First-principles data

Y<sub>2</sub>Ir<sub>2</sub>Cu (space group Immm), -4.5% [010] uniaxial strain, lateral dimensions fixed by hybrid DFT (HSE06) => electronic DOS in a window of about ±0.2 eV centered on the Fermi energy 0.461 states/eV per atom, E<sub>strained</sub> − E<sub>unstrained</sub> 27.43 meV/atom, stress along the uniaxial loading direction (positive for tension) -10.49 GPa